Simulation summary

Si(110), with one H on each top Si atom versus amorphous SiO2 with 4.1 OH per nm², initial uptake of (tert-butyl)phosphine with no inhibitor, precursor at 10 Pa / transition-state theory on ωB97M-V//r²SCAN+rVV10 (no better than guessing on published processes) (remark: r2SCAN+rVV10 missed its lab check on sticking probabilities; first steps on ideal surfaces, not a film's selectivity; one patch of a glass that a learned potential made; the limits are for a further step that takes 1 s or no time; the slab has a lower form; this approach missed its lab check on selectivity; uptake on SiO2 may be too low) / lower limit of log10 of the uptake rate on H-terminated Si(110) over that on SiO2 (400 °C) 2.5 / lower limit of log10 of the uptake rate on H-terminated Si(110) over that on SiO2 (500 °C) 1.4 / lower limit of log10 of the uptake rate on H-terminated Si(110) over that on SiO2 (600 °C) 1.4 / upper limit of log10 of the uptake rate on H-terminated Si(110) over that on SiO2 (400 °C) 6.3 / upper limit of log10 of the uptake rate on H-terminated Si(110) over that on SiO2 (500 °C) 5.6 / upper limit of log10 of the uptake rate on H-terminated Si(110) over that on SiO2 (600 °C) 5.1